With DFT-r2SCAN, we obtain for Ba2MnNpS6 [C2/m] a NN Mn–S separation of 2.45 Å, a NN Np–S separation of 2.55 Å and a NN Ba–S separation of 3.18 Å.